Computed values

[HSEsol] LiCuO [I4/mmm]: total magnetic moment per atom = 0.00 Bohr magnetons per atom